Calculated properties

r2SCAN predicts that AuAgYLa (space group #216) has an average La Bader charge of 1.43 e, an average Y Bader charge of 1.64 e, an average Ag Bader charge of -1.26 e and an average Au Bader charge of -1.80 e.

r2SCAN gives Sr8In2Al (space group Immm) an average Sr Bader charge of 1.10 e, an average In Bader charge of -2.90 e and an average Al Bader charge of -3.00 e.

r2SCAN predicts that Hf2Pt9Cu (space group P4/mmm) has an ε_2 at 3 eV excluding the intraband (Drude) term of 16 and an ε_2 at 5 eV excluding the intraband (Drude) term of 10.

r2SCAN predicts that NbIrSi (space group P21/m) has a density of states at the Fermi level of 0.40 per eV per atom.

r²SCAN+rVV10 gives Sn3Te2Se (space group P-3m1) a K/G of 1.55, a v_l of 3.81 km/s, a transverse speed of sound of 2.24 km/s, a v_m of 2.49 km/s, a characteristic Debye temperature Θ of 238 K and a κ_ph,min of 0.48 W/mK.

r2SCAN predicts that TlPd6V (space group #123) has a distance between nearest palladium atoms of 2.71 angstrom, a nearest-neighbour bond length d(V–Pd) of 2.71 angstrom and a nearest-neighbour bond length d(Pd–Tl) of 2.79 angstrom.

r2SCAN gives Ca2MgPt4Ga3 (space group P-4m2) a bulk modulus of 111 GPa.

r2SCAN predicts that CaMgAu2Al2 (space group P-3m1) has a plasma energy ħω_p of 5.99 eV, a √⟨v_F²⟩ of 9.28 ×10⁵ m/s, a ρ_0λ product of 13.2 ×10⁻¹⁶ Ω m², a minimum plasma frequency of 3.44 eV, a Drude plasma energy (maximum over directions) of 6.92 eV and a product of resistivity and electron mean free path along the most favourable axis of 10.3 ×10⁻¹⁶ Ω m².

r2SCAN gives SnBaF6 (space group #67) a cell volume per atom of 14.7 A^3/atom.

r2SCAN predicts that Nb2NiS4 (space group Pnnm) has a formation enthalpy of -1.14 eV/atom.

r²SCAN+rVV10 predicts that VFeCs2S4 (space group #70) has a net magnetic moment μ of 0.00 μB/atom.

r2SCAN predicts that PaPb2Ba3O9 (space group #164) has an avg. Bader vol. (Ba) of 24.9 Å³, an avg. Bader vol. (Pb) of 14.4 Å³, an avg. Bader vol. (Pa) of 15.1 Å³ and an avg. Bader vol. (O) of 15.0 Å³.

r2SCAN predicts that AuPd2Mg2Sc5 (space group #127) has a calculated band gap with SOC of 0.00 eV.

r2SCAN predicts that SrAg9Zn2 (space group I41/amd) has an unscreened free-carrier plasma energy ħω_p of 4.60 eV, a minimum unscreened plasma energy over polarizations of 4.33 eV, a lowest volume plasmon energy E_p of 7.40 eV, a quasi-static Q_LSPR (−ε_1/ε_2) at 633 nm of 3.6, a solar energy absorption of an opaque layer of 13 % and a visible light transmittance of a 10 nm film of 44 %.

r²SCAN+rVV10 predicts that Zn2Ra2Sb2O (space group #194) has a formation enthalpy of -1.25 eV/atom.

r2SCAN predicts that AlPd2Ca8 (space group #12) has a 4d orbital population per Pd atom (occupied states) of 9.7, a barycentre of the filled part of the Pd 4d band referenced to the Fermi energy of -3.00 eV, a 3p orbital population per Al atom (occupied states) of 3.6 and a barycentre of the filled part of the Al 3p band referenced to the Fermi energy of -1.05 eV.

HSE06 gives gamma-MnO2 (space group #12) a calculated bandgap of 2.34 eV. Experimentally, MnO2 (β, P42/mnm) has a band gap of 0.26 eV.

r2SCAN predicts that Zn11RhY (space group #12) has an EFG tensor eigenvalue V_zz for Y of -4.39 ×10²¹ V/m², an Y quadrupolar asymmetry parameter η_Q of 0.15, an EFG tensor eigenvalue V_zz for Rh of -1.35 ×10²¹ V/m² and a Rh quadrupolar asymmetry parameter η_Q of 0.01.

r2SCAN predicts that Ga4Ir2RhBa (space group #166) has an avg. Bader vol. (Ba) of 28.4 Å³, an avg. Bader vol. (Rh) of 15.4 Å³, an avg. Bader vol. (Ir) of 23.6 Å³ and an avg. Bader vol. (Ga) of 14.6 Å³.

r2SCAN gives SrPd (space group Pnma) a 44 component of the elastic stiffness tensor in Voigt notation of 28.2 GPa, a 55 component of the elastic stiffness tensor in Voigt notation of 20.0 GPa and a 66 component of the elastic stiffness tensor in Voigt notation of 23.5 GPa.

r²SCAN+SOC predicts that In2Sr3N4 (space group #15) has a r2SCAN-calculated gap including spin-orbit effects of 1.23 eV.

r2SCAN gives SrMg4Sn2 (space group P42/mnm) an unscreened free-carrier plasma energy ħω_p of 2.88 eV, a minimum unscreened plasma energy over polarizations of 2.57 eV, a lowest volume plasmon energy E_p of 11.75 eV, a solar energy absorption of an opaque layer of 42 %, a visible light transmittance of a 10 nm film of 16 % and a hyperbolic bandwidth of 0.00 eV.

r2SCAN gives Sc2Ni2Sn3 (space group Cmcm) a density of states at the Fermi level of 0.51 per eV per atom.

r2SCAN gives AgCuSc2 (space group #123) a cell volume per atom of 18.5 A^3/atom.